{"compound": "Al(C2H5)3Br adsorbed on Al-terminated D023-ZrAl3(110)", "method": "rev-vdW-DF2", "remark": "this method missed its lab check", "E_form using solid Al and HBr, CH4 and H2 gases as references [eV]": 1.68}
{"compound": "one Ag adatom at the triangular-microfaceted B step of the Ir(111) surface", "method": "transition-state theory on PBEsol with r²SCAN+rVV10's prefactor", "remark": "the same calculation in r2SCAN+rVV10 missed its lab check on barriers", "terrace hopping rate per path at 25 °C [s⁻¹]": 1.3e+10, "terrace hopping rate per path at 100 °C [s⁻¹]": 3.3e+10}
{"compound": "gas-phase dissociative ionization e⁻ + MnCp(CO)(PF3) → MnCp(PF3)⁺ + CO + 2 e⁻", "method": "ωB97M-V//ωB97X-D3(BJ)", "remark": "not checked against measurements; a ground state's spin is unsure", "thermochemical onset at 0 K [eV]": 7.10}
{"compound": "hydroxylated wurtzite ZnO(0001), with 5.6 bridging OH per nm²", "system": "C atom (in C3H9Si; bonded to 3 H and Si; one of 3 alike) of reacted SiHMe3 (split into C3H9Si (on O) and H (on Zn)), coverage 0.92 per nm²", "method": "r²SCAN ΔSCF on r²SCAN+rVV10 geometries", "remark": "its lab check passed, but had no case like this; the slab has an unscreened polarization field; the slab's own field lowers the top's lines by roughly 0.2 eV against the substrate's; other products may be lower", "C 1s core ionization energy (relative to the vacuum level of the surface with no adsorbate, calibrated using one experimental peak) [eV]": 287.24}
{"compound": "InGaZnO4", "space_group": "P2/m", "system": "Ga on Zn's site next to a vacancy of Zn, with its cations ordered, net spin 1 μB at charge 0 and 0 μB at charge -1", "method": "DD-r²SCAN", "remark": "one charge is never the lowest (negative U); such barriers missed their lab check, and real ones can be far lower", "classical activation energy for electron capture at charge 0, from the CC diagram [eV]": 0.35, "Marcus barrier height for electron trapping at the defect with charge 0 [eV]": 0.44, "Marcus hole-capture barrier, q = -1 [eV]": 0.03}
{"compound": "initially bare TiN(100), after adsorbing 8.4 S per nm²", "system": "0.71 nm² cell", "method": "r²SCAN+rVV10", "remark": "a rebuilt layer, which a real surface needn't reach; the slab may be too thin", "mean net atomic charge (Bader) before modification, surface Ti that gains 1 added S neighbors [e]": 1.84, "mean net atomic charge (Bader) after modification, surface Ti with 1 added S neighbors [e]": 2.02, "mean d(Ti–N) of intact back bonds, pre-modification, surface Ti receiving 1 added S [Å]": 2.092, "average length of the unbroken Ti–N back bonds after surface modification, for surface Ti atoms with 1 added S attached [Å]": 2.110}
{"compound": "amorphous 1:2:1 indium-gallium-zinc oxide", "system": "O atom (bonded to 2 In, 1 Ga and 1 Zn; 2.68 Å from the defect) at an O vacancy holding one H (charge +1; as H on metal; the missing O was bonded to 1 In and 2 Ga; nearest metals Ga at 1.8 Å, In at 2.3 Å, Zn at 2.8 Å, Zn at 2.8 Å and Zn at 3.1 Å)", "method": "r2SCAN", "remark": "not checked against measurements; a learned potential made the glass; without the cell's charged background, about 0.2 eV higher per unit of positive charge; with the core hole its sign may differ", "O 1s binding energy shift in the initial-state approximation, relative to the O mean in the pristine film [eV]": -0.14, "initial-state O 1s core-level binding energy shift relative to the same atom in the defect-free structure [eV]": 0.11}
{"compound": "reaction RhCl(CO)2* → Rh(CO)2* + Cl* on Si-terminated MnP-type RhSi(011) (axes b < a < c) precovered with 7.6 Cl per nm²", "system": "1.58 nm² cell", "method": "rev-vdW-DF2", "remark": "this method missed its lab check on clean surfaces' barriers; the layer rearranges into a higher form than its reference, and a lower one may exist; an adsorbed state may be short-lived", "activation energy (Ea) relative to the adsorbed reactant state [eV]": 0.12}
{"compound": "the reaction Ru(acac)2(CO)2(g) + 25/3 O3(g) → Ru(s) + 12 CO2(g) + 7 H2O(g)", "system": "acac: acetylacetonate", "method": "RPBE//rev-vdW-DF2", "remark": "this method missed its lab check, putting depositions too far uphill", "reaction energy without zero-point or thermal corrections [eV]": -63.59, "free energy change of the reaction at 200 °C, 1 bar of each gas [eV]": -69.69, "free energy change of the reaction at 300 °C, 1 bar of each gas [eV]": -71.00, "free energy change of the reaction at 400 °C, 1 bar of each gas [eV]": -72.29}
{"compound": "monoclinic hafnium(IV) oxide", "space_group": "No. 14", "system": "Sn-W pair (Sn_Hf–W_Hf), charge 0, spin 1, about C1 symmetry, nucleus: Hf with 7 O at 2.05 to 2.24 Å, 3.56 Å from the atom with the most spin, mean of 2 alike", "method": "HSE06", "remark": "hardly checked against measurements for such a metal; the isotropic part lacks core polarization", "A_iso(¹⁷⁷Hf) [MHz]": 4.87, "axial part (A∥ − A_iso)/2 of the ¹⁷⁷Hf hyperfine tensor [MHz]": 0.23}
{"compound": "S on Si's site near the interface of SiO2 on Si0.75Ge0.25(001) strained to Si", "system": "3.9 Å into the Si0.75Ge0.25 from interface 1", "method": "HSE06", "remark": "one site in one model; this method missed its lab check", "energy of the +1/0 transition level relative to the valence-band edge of Si0.75Ge0.25 [eV]": 0.54}
{"compound": "V_O near the nitrided SiO2/polar-face 4H-SiC interface", "system": "0.4 Å into the amorphous SiO2 from interface 1, the Si face, (0001), of 4H-SiC against nitrided SiO2, total charge 0, reaction: Si-Si + HF → Si-F + H-Si", "method": "r²SCAN+rVV10", "remark": "one path at one site in one model; may include a change elsewhere in the stack; not checked against measurements", "forward activation energy [eV]": 0.99, "back-reaction barrier, Eb,rev [eV]": 2.44, "reaction energy, ΔE [eV]": -1.45}
{"compound": "quartz (silicon(IV) oxide)", "space_group": "No. 154", "system": "Sn-Cu pair (Sn_Si–Cu_i), in its lowest form at each charge", "method": "r2SCAN", "remark": "the supercell may bias an open shell's anisotropy; not checked against measurements", "sensitivity of the defect formation energy to biaxial tensile strain in the (001) plane, charge state +2, electron chemical potential at the VBM [meV/%]": -86, "lowest slope of formation energy vs. tensile strain among defect orientations, uniaxial stress along [100], charge +2, Fermi level at the valence band maximum [meV/%]": -103, "formation energy change per unit tensile strain under [100] uniaxial stress, highest value over orientations, q = +2, EF at the valence band maximum [meV/%]": 13}
{"compound": "AlSb", "space_group": "F-43m", "system": "Pt on Al's site", "method": "HSE06", "remark": "a charge may not be stable", "lowest charge state that is stable [e]": -3}
{"compound": "In2O3 in the amorphous phase", "system": "O atom (neighbours In at 2.06 Å (which has 4 O), In at 2.10 Å (5 O), In at 2.21 Å (6 O); 2.65 Å from the defect) at an O vacancy (charge +2; the missing O was bonded to 3 In; nearest metals In at 2.1 Å, In at 2.2 Å, In at 2.5 Å, In at 3.4 Å and In at 3.8 Å)", "method": "r2SCAN", "remark": "such values missed their lab check; a learned potential made the glass", "¹⁷O NMR quadrupolar coupling parameter C_Q [MHz]": 5.97, "EFG asymmetry parameter η": 0.29}
{"compound": "Si2H6 on CoSi(100) (Co/Si termination) precovered by N,N′-dimethylacetamidinate at 3.2 per nm²", "system": "1.56 nm² cell, Me-amd: N,N'-dimethylacetamidinate", "method": "RPBE//rev-vdW-DF2", "remark": "the same calculation in rev-vdW-DF2 missed its lab check on clean surfaces; it may split as it lands; the layer has a lower arrangement that the search missed", "adsorption energy (negative values indicate binding) [eV]": 1.02}
{"compound": "bare rutile SnO2(110)", "system": "etch step PF3(g) → F (on 1 Sn) + PF2 (on 1 O and 1 Sn) (PF3 breaking its P-F bond), 1.29 nm² cell", "method": "HSE06-D3(BJ)//r²SCAN+rVV10", "remark": "not checked against measurements; sensitive to the slab's thickness", "binding energy of the reactant to the surface (negative if bound) [eV]": -0.69, "energy of the product state with respect to the non-interacting reactants [eV]": -1.98}
{"compound": "amorphous Ga-Zn oxide (Ga:Zn = 5:1)", "system": "O atom (bonded to 2 Ga and 1 Zn; 2.27 Å from the defect) at interstitial H (charge -1; as a hydroxyl; nearest metals Ga at 2.4 Å, Ga at 2.6 Å, Zn at 2.7 Å, Ga at 3.0 Å and Ga at 3.2 Å)", "method": "HSE06 on r²SCAN geometries", "remark": "such values missed their lab check; a learned potential made the glass; metals trap two of the electrons; includes a lasting rearrangement of the glass", "¹⁷O NMR quadrupolar coupling parameter C_Q [MHz]": 5.70}
{"compound": "an O vacancy near the interface of Al2O3 on As-terminated GaAs(001)", "system": "2.5 Å into the amorphous Al2O3 from interface 1, the upper As-terminated (001) face of GaAs against Al2O3, at a site bonded to 3 Al", "method": "r2SCAN", "remark": "one site in one model; a lower structure may be missing; the same calculation in HSE06 missed its lab check", "effective Hubbard correlation energy U of the defect at charge +1 [eV]": -0.25}
{"compound": "Ti5Si3", "space_group": "P63/mcm", "system": "O at a vacancy of Si near Si on Ti's site, replacing one 4d Ti atom", "method": "r2SCAN", "remark": "probably only metastable against splitting into two defects", "distance from the O defect atom to the nearest Si site of the perfect lattice [Å]": 1.06}
{"compound": "amorphous indium-gallium oxide (1:1 In:Ga)", "system": "In atom (bonded to 4 O; 3.32 Å from the defect) at an O vacancy with one H 2.1 Å away (charge -1; as H on metal; the missing O was bonded to 1 In and 2 Ga; the metals nearest to the vacant site are Ga at 1.4 Å, In at 1.7 Å, Ga at 2.5 Å, Ga at 3.4 Å and Ga at 3.4 Å)", "method": "LAK on r²SCAN geometries", "remark": "such values missed their lab check, which had only other elements; a learned potential made the glass; the structure isn't a minimum in HSE06; metals trap two of the electrons, and in HSE06 such forms are almost never as stable as charge +1", "¹¹⁵In C_Q [MHz]": -349}
{"compound": "bare, unpassivated (101) surface of the anatase polymorph of TiO2", "system": "N atom (bonded to N and C) of intact adsorbed benzotriazole, coverage 0.86 per nm²", "method": "HSE06 ΔSCF on r²SCAN+rVV10 geometries", "remark": "its lab check passed, but had no case like this", "N 1s core ionization energy (relative to the vacuum level of the surface with no adsorbate, calibrated using one experimental peak) [eV]": 405.17}
{"compound": "amorphous gallium-zinc oxide (1:1 Ga:Zn)", "system": "Ga atom (with a share of the trapped electrons; neighbours O at 1.84 and 1.84 Å; H at 1.79 Å; nearest metal Ga at 2.31 Å; 1.44 Å from the defect) at an O vacancy holding one H (charge -1; as H on metal; the missing O was bonded to 2 Ga and 1 Zn; nearest metals Ga at 1.4 Å, Ga at 2.0 Å, Zn at 2.0 Å, Ga at 3.3 Å and Ga at 3.5 Å)", "method": "HSE06 ΔSCF on r²SCAN geometries", "remark": "not checked against measurements; a learned potential made the glass; metals trap two of the electrons; includes a lasting rearrangement of the glass; without the cell's charged background, about 0.2 eV higher per unit of positive charge", "XPS chemical shift ΔEb of the Ga 2p level relative to its mean in the defect-free film [eV]": -0.53}
{"compound": "the reaction SiF2CH3* → SiFCH3* + F* on Si-terminated ZrSi2(021) (axes c < a < b)", "method": "r²SCAN+rVV10//rev-vdW-DF2", "remark": "the same calculation in rev-vdW-DF2 missed its lab check", "activation energy (Ea) relative to the adsorbed reactant state [eV]": 1.20}
{"compound": "hexagonal lanthanum sesquioxide", "system": "N-Si pair (N_O–Si_La), charge -1, spin 1/2, on the O site with 4 La at a mean 2.39 Å, about C1 symmetry, nucleus: N with 1 Si at 1.70 Å and 3 La at 2.50 to 2.58 Å, part of the defect, 4.24 Å from the atom with the most spin", "method": "HSE06", "remark": "this charge is never the stable one; the cell is far too small for this state", "¹⁴N Fermi contact hyperfine constant [MHz]": 0.42, "axial part b of the ¹⁴N hyperfine interaction (A∥ = a_iso + 2b) [MHz]": 0.05, "e²Qq/h (¹⁴N) [MHz]": 0.80, "EFG asymmetry parameter η": 0.47, "Voronoi atomic spin population ρ [electrons]": 0.001}
{"compound": "F-covered GaN(0001) having three F atoms for each four uppermost Ga", "system": "ligand transfer F* + SiHCl(CH3)2 → Cl* + SiHF(CH3)2, which hands Cl to a top Ga atom (originally bonded to 3 N and 3 F), 1.40 nm² cell", "method": "rev-vdW-DF2//r²SCAN+rVV10", "remark": "not checked against measurements; the polar slab has an unscreened field", "initial-state adsorption energy E_ads (negative values indicate binding) [eV]": -1.19, "ΔE_rxn (separated reactants → adsorbed products, before desorption) [eV]": -1.59, "overall reaction energy for the lowest-energy surface structure found, separated reactants to separated products [eV]": -0.83}
{"compound": "polar orthorhombic (Pca21) Hf0.5Zr0.5O2 with Y on 9.38% of the cation sites and V on 9.38% of the cation sites", "system": "stress-free, one quasi-random Hf13Zr13Y3V3O64 cell, uniform polarization reversal with the polar and spacer layers swapping roles", "method": "PBEsol", "remark": "not checked against measurements; the polar phase is strongly distorted", "switching barrier Eb [meV per formula unit]": 30.8, "ΔE between final and initial polarization states, E_final − E_initial, with dopants kept on their original sites [meV per formula unit]": 11.0, "spontaneous polarization Ps (half the switched charge along c) [μC cm⁻²]": 40.5}
{"compound": "amorphous In-Ga-Zn oxide (In:Ga:Zn = 3:1:2)", "system": "In atom (bonded to 6 O; 2.69 Å from the defect) at interstitial H (charge -1; as a hydroxyl; nearest metals Ga at 2.3 Å, Zn at 2.6 Å, In at 2.7 Å, Ga at 2.8 Å and In at 2.8 Å)", "method": "r2SCAN", "remark": "such values missed their lab check, which had only other elements; a learned potential made the glass; it may ionize in a larger cell; metals trap two of the electrons, and in HSE06 such forms are almost never as stable as charge +1", "¹¹⁵In C_Q [MHz]": -210, "EFG asymmetry parameter η": 0.66}
{"compound": "near-interface Ge2O≡Ge• center with added Cl in GeO2/Ge(001)", "system": "0.8 Å into the Ge from interface 1", "method": "HISS", "remark": "one site in one model; the site was built around H, so may be tight; a lower structure may be missing; not checked against measurements", "passivation reaction energy referenced to molecular Cl2 (EF at Ge mid-gap, negative = exothermic) [eV]": -1.52, "passivation energy with HCl, releasing 1/2 H2 (negative if exothermic, Fermi level at Ge midgap) [eV]": -0.50}
{"compound": "silicon (111) surface with one OH bonded to every outermost atom", "system": "surface Si atom (bonded to 3 Si, and to O of the adsorbate; 2.4 Å below the adsorbate-free surface's top heavy atom) beside reacted MoO2Cl2 (split into Cl2MoO (on O) and O (on Si)), coverage 0.87 per nm²", "method": "PBEsol ΔSCF on r²SCAN+rVV10 geometries", "remark": "its lab check passed, but had no case like this; an idealized termination; other products may be lower", "Si 2p3/2 core ionization energy (relative to the vacuum level of the surface with no adsorbate, calibrated using one experimental peak) [eV]": 104.40, "Si 2p3/2 relative binding energy (substrate line set to zero) [eV]": 0.65}
{"compound": "clean (2 × 1) Ge(001) surface", "system": "band of the Ge-H stretch of GeH bonded to three Ge (one mode per cell) at the reacting site after the step PH3(g) → PH2* + H* (at the two atoms of one dimer (bare Ge and bare Ge)), 2.6 nm² cell", "method": "PBEsol", "remark": "not checked against measurements; the product may have lower forms", "integrated IR absorption intensity per cell, polarised along the surface normal [km/mol]": 17}
{"compound": "elemental rhodium (Rh)", "space_group": "No. 225", "system": "randomly distributed substitutional Re on Rh sites, 12.0 per 100 lattice sites", "method": "r²SCAN on PBEsol geometries", "rough proportion of the projected density of states (PDOS) at the Fermi energy due to rhodium [%]": 92, "rough proportion of the projected density of states (PDOS) at the Fermi energy due to rhenium [%]": 8}